Calculated properties

Q: What does DFT (r2SCAN) give for an O atom (bonded to 1 In, 1 Ga and 2 Zn; 3.50 Å from the defect) at an O vacancy with one H 3.9 Å away (charge -1; as H on metal; the missing O was bonded to 1 Ga and 3 Zn; the metals nearest to the vacant site are Ga at 1.6 Å, Zn at 1.6 Å, Ga at 2.0 Å, Ga at 3.2 Å and Ga at 3.3 Å) in amorphous 1:3:2 indium-gallium-zinc oxide (remark: such values missed their lab check; a learned potential made the glass; it may ionize in a larger cell; metals trap two of the electrons, and in HSE06 such forms are almost never as stable as charge +1)?
A: The ¹⁷O quadrupole coupling C_Q (eQV_zz/h) is -1.34 MHz and the EFG asymmetry parameter η is 0.85.

Task: estimate the LAK on r2SCAN geometries result for an O atom (bonded to 3 Ga at 1.83 to 1.85 Å) in am-Ga2O3 (defect-free quenched configuration #8) (remark: such values missed their lab check; a learned potential made the glass).
Answer: ¹⁷O quadrupole coupling C_Q (eQV_zz/h) 4.79 MHz

Task: estimate the HSE06 on r2SCAN geometries result for an O atom (bonded to 2 Ga and 1 Zn; 2.85 Å from the defect) at an O vacancy holding one H (charge -1; as H on metal; the missing O was bonded to 2 Ga and 2 Zn; nearest metals Ga at 1.6 Å, Ga at 2.1 Å, Zn at 2.4 Å, Zn at 3.3 Å and Zn at 3.4 Å) in amorphous ternary oxide containing gallium and zinc in a mole ratio of 2 to 1 (remark: such values missed their lab check; a learned potential made the glass; metals trap two of the electrons; includes a lasting rearrangement of the glass).
Answer: ¹⁷O quadrupole coupling C_Q (eQV_zz/h) 5.63 MHz

Q: What does HSE06 on r2SCAN geometries give for an O atom (bonded to 2 In and 2 Ga; 2.70 Å from the defect) at an O vacancy (charge 0; the missing O was bonded to 3 Ga; nearest metals Ga at 1.5 Å, Ga at 2.0 Å, Ga at 2.1 Å, In at 3.5 Å and Ga at 3.7 Å) in amorphous ternary oxide containing indium and gallium in a mole ratio of 1 to 5 (remark: such values missed their lab check; a learned potential made the glass)?
A: The ¹⁷O quadrupole coupling C_Q (eQV_zz/h) is -4.39 MHz.

Q: What does DFT (r2SCAN) give for an O atom (bonded to 1 Ga and 2 Zn; 3.26 Å from the defect) at an O vacancy (charge +2; the missing O was bonded to 1 In and 2 Zn; nearest metals Zn at 1.9 Å, Zn at 2.2 Å, Zn at 2.6 Å, In at 3.0 Å and In at 3.4 Å) in amorphous In-Ga-Zn oxide (In:Ga:Zn = 1:1:4) (remark: such values missed their lab check; a learned potential made the glass)?
A: The ¹⁷O quadrupole coupling C_Q (eQV_zz/h) is 3.77 MHz and the EFG asymmetry parameter η is 0.24.

Task: estimate the LAK on r2SCAN geometries result for an O atom (bonded to 2 In and 1 Zn at 2.00 to 2.11 Å) in amorphous 4:1:1 indium-gallium-zinc oxide (defect-free quenched configuration #6) (remark: such values missed their lab check; a learned potential made the glass).
Answer: ¹⁷O quadrupole coupling C_Q (eQV_zz/h) 3.30 MHz

Task: estimate the LAK on r2SCAN geometries result for an O atom (bonded to 2 In and 2 Zn; 3.14 Å from the defect) at an O vacancy with one H 2.2 Å away (charge -1; as H on metal; the missing O was bonded to 2 In and 1 Zn; the metals nearest to the vacant site are Zn at 1.7 Å, In at 1.7 Å, In at 1.9 Å, Zn at 3.1 Å and Zn at 3.5 Å) in amorphous In-Zn oxide (In:Zn = 1:1) (remark: such values missed their lab check; a learned potential made the glass; it may ionize in a larger cell; metals trap two of the electrons, and in HSE06 such forms are almost never as stable as charge +1).
Answer: ¹⁷O quadrupole coupling C_Q (eQV_zz/h) -2.81 MHz

Task: estimate the LAK on r2SCAN geometries result for an O atom (neighbours Ga at 1.93 Å (which has 3 O), Zn at 1.96 Å (4 O), In at 2.13 Å (5 O), Zn at 2.25 Å (5 O); 3.06 Å from the defect) at an O vacancy (charge 0; the missing O was bonded to 2 Ga and 1 Zn; nearest metals Ga at 1.5 Å, Ga at 1.7 Å, Zn at 2.0 Å, Zn at 3.5 Å and Ga at 3.6 Å) in amorphous In-Ga-Zn oxide (In:Ga:Zn = 1:1:2) (remark: such values missed their lab check; a learned potential made the glass).
Answer: ¹⁷O quadrupole coupling C_Q (eQV_zz/h) 2.48 MHz and EFG asymmetry parameter η 0.33

Task: estimate the r2SCAN with semicore states result for an O atom (bonded to 1 Ga and 3 Zn at 1.89 to 2.09 Å) in amorphous Ga-Zn oxide (Ga:Zn = 1:2) (defect-free, quenched sample 7) (remark: such values missed their lab check; a learned potential made the glass).
Answer: ¹⁷O quadrupole coupling C_Q (eQV_zz/h) -2.08 MHz

Task: estimate the LAK on r2SCAN geometries result for an O atom (bonded to 1 In, 1 Ga and 2 Zn at 1.87 to 2.22 Å) in amorphous 2:1:2 indium-gallium-zinc oxide (defect-free quenched configuration #7) (remark: such values missed their lab check; a learned potential made the glass).
Answer: ¹⁷O quadrupole coupling C_Q (eQV_zz/h) -3.84 MHz

Task: estimate the r2SCAN with semicore states result for an O atom (bonded to 1 In and 2 Ga at 1.82 to 2.18 Å) in amorphous In-Ga-Zn oxide (In:Ga:Zn = 1:2:1) (defect-free, quenched sample 5) (remark: such values missed their lab check; a learned potential made the glass).
Answer: ¹⁷O quadrupole coupling C_Q (eQV_zz/h) 5.17 MHz

Q: What does LAK on r2SCAN geometries give for an O atom (bonded to 1 In and 2 Ga; 3.83 Å from the defect) at an O vacancy (charge +2; the missing O was bonded to 1 In and 2 Ga; nearest metals Ga at 1.7 Å, Ga at 2.0 Å, In at 2.5 Å, Ga at 3.0 Å and Ga at 3.0 Å) in amorphous ternary oxide containing indium and gallium in a mole ratio of 1 to 2 (remark: such values missed their lab check; a learned potential made the glass)?
A: The ¹⁷O quadrupole coupling C_Q (eQV_zz/h) is 4.61 MHz.

Task: estimate the HSE06 on r2SCAN geometries result for an O atom (bonded to 1 In, 1 Ga and 2 Zn; 3.74 Å from the defect) at interstitial H (charge -1; as a hydroxyl; nearest metals Zn at 2.6 Å, Zn at 2.7 Å, Zn at 2.9 Å, Ga at 3.0 Å and In at 3.2 Å) in amorphous In-Ga-Zn oxide (In:Ga:Zn = 1:3:6) (remark: such values missed their lab check; a learned potential made the glass; it may ionize in a larger cell; metals trap two of the electrons, and in HSE06 such forms are almost never as stable as charge +1).
Answer: ¹⁷O quadrupole coupling C_Q (eQV_zz/h) 2.55 MHz

Task: estimate the LAK on r2SCAN geometries result for an O atom (bonded to 2 In and 1 Zn at 1.98 to 2.12 Å) in amorphous ternary oxide containing indium and zinc in a mole ratio of 2 to 1 (defect-free quenched configuration #8) (remark: such values missed their lab check; a learned potential made the glass).
Answer: ¹⁷O quadrupole coupling C_Q (eQV_zz/h) 4.09 MHz

Task: estimate the DFT (r2SCAN) result for an O atom (bonded to 2 Ga and 1 Zn; 3.54 Å from the defect) at interstitial H (charge -1; as a hydroxyl; nearest metals Ga at 2.3 Å, Ga at 2.4 Å, Ga at 2.6 Å, Zn at 2.7 Å and Ga at 3.1 Å) in amorphous ternary oxide containing gallium and zinc in a mole ratio of 5 to 1 (remark: such values missed their lab check; a learned potential made the glass; metals trap two of the electrons).
Answer: ¹⁷O quadrupole coupling C_Q (eQV_zz/h) 4.64 MHz and EFG asymmetry parameter η 0.17

Q: What does LAK on r2SCAN geometries give for an O atom (bonded to 2 Ga and 2 Zn; to 2 Ga and 1 Zn without the defect; 3.11 Å from the defect) at interstitial H (charge +1; as a hydroxyl; nearest metals Zn at 2.5 Å, Zn at 2.5 Å, Ga at 2.7 Å, Zn at 2.9 Å and Zn at 3.3 Å) in amorphous ternary oxide containing gallium and zinc in a mole ratio of 1 to 5 (remark: such values missed their lab check; a learned potential made the glass)?
A: The ¹⁷O quadrupole coupling C_Q (eQV_zz/h) is -3.48 MHz.

Q: What does DFT (r2SCAN) give for an O atom (bonded to 2 In and 1 Ga; 3.76 Å from the defect) at interstitial H (charge -1; as H on metal; nearest metals Ga at 1.7 Å, Ga at 1.9 Å, Ga at 2.8 Å, Ga at 2.9 Å and In at 3.3 Å) in amorphous In-Ga-Zn oxide (In:Ga:Zn = 3:2:1) (remark: such values missed their lab check; a learned potential made the glass; usually not the lowest form at this charge)?
A: The ¹⁷O quadrupole coupling C_Q (eQV_zz/h) is 5.73 MHz and the EFG asymmetry parameter η is 0.51.

Task: estimate the r2SCAN with semicore states result for an O atom (bonded to 2 Ga and 1 Zn at 1.81 to 1.96 Å) in amorphous 1:4:1 indium-gallium-zinc oxide (defect-free quenched configuration #3) (remark: such values missed their lab check; a learned potential made the glass).
Answer: ¹⁷O quadrupole coupling C_Q (eQV_zz/h) 4.97 MHz

Q: What does LAK on r2SCAN geometries give for an O atom (bonded to 3 In and 1 Zn at 1.99 to 2.21 Å) in amorphous 3:1:1 indium-gallium-zinc oxide (defect-free quenched configuration #7) (remark: such values missed their lab check; a learned potential made the glass)?
A: The ¹⁷O quadrupole coupling C_Q (eQV_zz/h) is -1.62 MHz.

Q: What does HSE06 on r2SCAN geometries give for an O atom (bonded to 1 In and 2 Ga; to 1 In, 2 Ga and 1 Zn without the defect; 2.75 Å from the defect) at an O vacancy holding one H (charge -1; as H on metal; the missing O was bonded to 1 In, 1 Ga and 1 Zn; nearest metals Zn at 1.7 Å, In at 1.9 Å, Ga at 2.3 Å, Ga at 2.6 Å and Ga at 3.1 Å) in am-InGaZnO4 (remark: such values missed their lab check; a learned potential made the glass; it may ionize in a larger cell; metals trap two of the electrons, and in HSE06 such forms are almost never as stable as charge +1)?
A: The ¹⁷O quadrupole coupling C_Q (eQV_zz/h) is 4.92 MHz.

Task: estimate the r2SCAN with semicore states result for an O atom (bonded to 1 In and 2 Zn at 1.86 to 2.12 Å) in amorphous 5:1:6 indium-gallium-zinc oxide (defect-free quenched configuration #5) (remark: such values missed their lab check; a learned potential made the glass).
Answer: ¹⁷O quadrupole coupling C_Q (eQV_zz/h) 4.98 MHz

Q: What does DFT (r2SCAN) give for an O atom (bonded to 4 In; to 4 In and 1 Ga without the defect; 2.89 Å from the defect) at an O vacancy (charge 0; the missing O was bonded to 1 In and 2 Ga; nearest metals Ga at 1.7 Å, Ga at 2.0 Å, In at 2.4 Å, In at 2.9 Å and Ga at 3.7 Å) in amorphous ternary oxide containing indium and gallium in a mole ratio of 2 to 1 (remark: such values missed their lab check; a learned potential made the glass; it may ionize in a larger cell)?
A: The ¹⁷O quadrupole coupling C_Q (eQV_zz/h) is -2.03 MHz and the EFG asymmetry parameter η is 0.84.

Q: What does LAK on r2SCAN geometries give for an O atom (neighbours In at 2.06 Å (which has 5 O), Zn at 2.07 Å (4 O), In at 2.22 Å (6 O), In at 2.26 Å (5 O); 2.63 Å from the defect) at interstitial H (charge -1; as H on metal; nearest metals In at 1.8 Å, In at 2.3 Å, In at 2.5 Å, In at 3.1 Å and In at 3.1 Å) in amorphous ternary oxide containing indium and zinc in a mole ratio of 5 to 1 (remark: such values missed their lab check; a learned potential made the glass; usually not the lowest form at this charge; includes a lasting rearrangement of the glass)?
A: The ¹⁷O quadrupole coupling C_Q (eQV_zz/h) is -1.49 MHz and the EFG asymmetry parameter η is 0.81.

Task: estimate the r2SCAN with semicore states result for an O atom (bonded to 2 In and 1 Zn at 1.92 to 2.10 Å) in amorphous 5:1:3 indium-gallium-zinc oxide (defect-free quenched configuration #6) (remark: such values missed their lab check; a learned potential made the glass).
Answer: ¹⁷O quadrupole coupling C_Q (eQV_zz/h) 3.95 MHz